Calculated properties

compound, case, theory, remark, result
Ga2O3 in the amorphous state, "O atom (bonded to 3 Ga; 3.17 Å from the defect) at an O vacancy (charge 0; the missing O was bonded to 2 Ga; nearest metals Ga at 1.4 Å, Ga at 1.6 Å, Ga at 2.7 Å, Ga at 3.6 Å and Ga at 3.6 Å)", LAK on r2SCAN geometries, such values missed their lab check; a learned potential made the glass, C_Q (e²qQ/h) of ¹⁷O 4.53 MHz
amorphous InGaZnO_x (In/Ga/Zn molar ratio 1/4/1), "O atom (bonded to 1 Ga and 2 Zn; to 2 Ga and 2 Zn without the defect; 3.01 Å from the defect) at an O vacancy holding two H (charge 0; as two H on metals; the missing O was bonded to 1 In, 1 Ga and 2 Zn; nearest metals Zn at 1.9 Å, Zn at 2.0 Å, In at 2.2 Å, Ga at 2.3 Å and Ga at 3.6 Å)", LAK on r2SCAN geometries, such values missed their lab check; a learned potential made the glass; includes a lasting rearrangement of the glass, C_Q (e²qQ/h) of ¹⁷O -2.14 MHz
Ga-Zn-O in the amorphous phase (Ga:Zn at. ratio 2:1), "O atom (of a hydroxyl; neighbours Ga at 1.84 Å (which has 4 O), Zn at 2.00 Å (4 O); H at 0.973 Å; 0.97 Å from the defect) at interstitial H (charge +1; as a hydroxyl; nearest metals Ga at 2.5 Å, Zn at 2.6 Å, Ga at 3.2 Å, Zn at 3.3 Å and Ga at 3.3 Å)", HSE06 on r2SCAN geometries, "such values missed their lab check; a learned potential made the glass; includes a lasting rearrangement of the glass; the sign means little, as η is near 1", C_Q (e²qQ/h) of ¹⁷O 7.42 MHz; EFG tensor asymmetry 0.87
Ga-Zn-O in the amorphous phase (Ga:Zn at. ratio 1:2), "O atom (bonded to 1 Ga and 2 Zn; 3.51 Å from the defect) at an O vacancy holding two H (charge +2; as one H on metal and a hydroxyl; the missing O was bonded to 1 Ga and 3 Zn; nearest metals Zn at 1.7 Å, Zn at 2.0 Å, Zn at 2.9 Å, Ga at 3.0 Å and Zn at 3.1 Å)", DFT-r2SCAN, such values missed their lab check; a learned potential made the glass; includes a lasting rearrangement of the glass, C_Q (e²qQ/h) of ¹⁷O 5.53 MHz; EFG tensor asymmetry 0.45